Computed values

When the reaction O-H* + Y(MeCp)3 → O-Y(MeCp)2* + MeCpH (Y(MeCp)3 = tris(methylcyclopentadienyl)yttrium) at a full inhibitor layer of (dimethylamino)trimethylsilane (bound by SiMe3(NMe2) + H* → SiC3H9* + C2H7N; 2.5 per nm²), less one molecule per cell, on amorphous HfO2 with 6.7 OH per nm² (1.19 nm² cell, gas at 10 Pa) is calculated with transition-state theory on rev-vdW-DF2//r²SCAN+rVV10 (remark: not checked against measurements; one patch of a glass that a learned potential made; with estimated vibrations), the log10 of the net rate per site in s⁻¹, ignoring competing reactions (150 °C) is -8.0, the log10 of the net rate per site in s⁻¹, ignoring competing reactions (250 °C) is -7.2 and the log10 of the net rate per site in s⁻¹, ignoring competing reactions (350 °C) is -6.6.